r²SCAN predicts that Bi3MgO7 (Pnma) has a heat of formation of -1.30 eV per atom. r²SCAN predicts that YTOS (I4/mmm) has a heat of formation of -3.21 eV per atom. r²SCAN gives Hf5O2N5 (C2/m) a heat of formation of -2.35 eV per atom. r²SCAN predicts that B20 RuGe (P213) has a heat of formation of -0.27 eV per atom. Experiment gives VSi2 (P6422) a formation enthalpy of -30 kcal/mol (298 K). optB86b-vdW gives C40 vanadium disilicide (P6_422) a heat of formation of -0.47 eV per atom. r2SCAN+rVV10 gives CaCdF4 (I4_1/amd) a heat of formation of -3.41 eV per atom. r²SCAN predicts that Nb5Si3B (P6_3/mcm) has a heat of formation of -0.75 eV per atom. r2SCAN+U gives tetragonal double perovskite Sr2GaSbO6 a heat of formation of -2.56 eV per atom.